Calculated properties

monoclinic hafnium(IV) oxide (No. 14), F_O–Lu_Hf center, charge -1, spin 1/2, on the O site with 3 Hf at a mean 2.08 Å, about C1 symmetry, nucleus: Hf with 7 O at 2.04 to 2.26 Å, 5.65 Å from the atom with the most spin / PBEsol on HSE06 geometries / spin density integrated over the atom's Voronoi cell: 0.015 electrons